Simulation summary

CoNi2Ga (P4/mmm), -2% uniaxial strain along [001]; rVV10; magnetic moment 0.49 μB/atom
Al4Ni5Sc (No. 123); MACE-MPA-0 (machine-learned potential); atomic volume 12.8 Å^3/atom
AuPd (No. 12); PET-MAD-S 1.6 (machine-learned potential); atomic volume 16.3 Å^3/atom
Au2Pt4CdMg5 (No. 139); DFT-PBEsol; N(E) within ~0.4 eV of EF 0.251 states/eV per atom
Si7C (No. 25), uniaxial strain ∥ [100]: -0.8%; LAK; strain-induced change in total energy 0.751 meV atom⁻¹; uniaxial tensile stress (negative in compression) -1.664 GPa
Ti2AlSiGe (Imm2); DFT-r2SCAN; ρ_calc 4.808 g/cm³; mean nearest-neighbor separation 2.503 Å; a-axis length 3.812 Å; unit-cell parameter b 7.335 Å; cell parameter along the c axis 5.520 Å; mean Ti-site bond distance (CN = 8) 2.741 Å
ZnCu2GeTe2Se2 (No. 1); TPSSh; mixing energy relative to Cu2ZnGeTe4 and Cu2ZnGeSe4 in the I-4 structure 10.59 meV atom⁻¹
MgZnSi (F-43m); BEEF-vdW (remark: doubtful); mixing energy relative to Mg2Si and Zn2Si in the Fm-3m structure -12.53 meV atom⁻¹
NbVCN (No. 129); MACE-MPA-0 (machine-learned potential) (remark: doubtful: it relaxed to a cell whose proportions differ from the given one's by over 8%); C44 69.90 GPa; Poisson's ratio from the Hill-averaged bulk and shear moduli 0.309; isotropic aggregate VP 7.548 km/s; aggregate shear-wave velocity VS 3.971 km/s; Debye temperature ΘD from the average sound velocity 604.2 K
ZnCN2 (No. 12); DFT-r2SCAN; ρ_calc 4.131 g/cm³; mean nearest-neighbor separation 1.462 Å; average distance between Zn and its 6 nearest neighbours 2.173 Å
CoFeRe (No. 156); PET-OMat-S (machine-learned potential); C44 67.64 GPa; Poisson's ratio from the Hill-averaged bulk and shear moduli 0.336; isotropic aggregate VP 4.520 km/s; aggregate shear-wave velocity VS 2.245 km/s; Debye temperature ΘD from the average sound velocity 321.6 K
Ba4AuZn (P4/mmm); DFT-HSE06; atomic volume 43.7 Å^3/atom